## the second transition state in the aqueous cleavage of the Si-C bond of SiF3-CH2CH2SiH3 (a cluster model of SiC or SiCO) by OH⁻, 3 further explicit waters, etchant at 1 mol/L, associative path; at this point: Si-O forms, Si-C breaks and H transfer
B3LYP-D4/C-PCM results
Si-C distance (bond to the leaving group): 2.230 Å
magnitude of the imaginary frequency: 1474 cm-1
Si-O distance (forming bond): 1.869 Å
angle between the forming bond and the bond to the leaving group: 78 degrees

## the transition state of the gas-phase ligand exchange AlH2(CH3) + SiH4 → AlH3 + SiH3CH3, singlet path
ωB97X-D3(BJ) results
Si-C distance (forming bond): 2.25 Å
Si-C Mayer bond order (forming bond): 0.54

## the transition state of the gas-phase reaction Ru(C2H5)Cp(CO)2 + Si(OH)(OSiH3)3 → Ru(C2H5)(OH)(CO)2 + Si(OSiH3)3(cyclo[CHCHCHCHCH]), singlet path, step 1 of 2; second reactant: a molecular model of a lone silanol; surface modeled: silica
ωB97X-D3(BJ) results
remark: another of the model's groups binds in the highest saddle, which may lie too low
Si-C distance (bond that the reaction forms): 2.27 Å
Si-C Mayer bond order (bond that the reaction forms): 0.45